Computed values

We ran DFT-LDA on Sn2Cu3Ag3 (No. 25) (-1% biaxial strain in the (001) plane) and found that its density of states within about 0.2 eV of the Fermi level is 0.276 states/eV per atom, its energy relative to the unstrained cell is 0.913 meV/atom and its mean in-plane stress, positive in tension is -0.745 GPa. We ran GFN1-xTB (tight binding) on Ti2CN (No. 123) (+1% biaxial strain in the (001) plane) and found that its volume is 9.6 Å³/atom. We ran DFT (PBE) on Ba2InVO6 (P4/mmm) and found that its density of states within about 0.2 eV of the Fermi level is 0.103 states/eV per atom. When perovskite BaZrS3 (Pnma) is calculated with DFT (PBEsol), the hole mass (harmonic mean over directions) is 0.437 m_e.